r²SCAN+rVV10 run on cubic As3Ge4Os3 (Im-3m) finished: volume = 16 Å³ per atom
r2SCAN run on CaTmS2 (Fd-3m), (100) surface finished: surface energy = 0.6 J/m²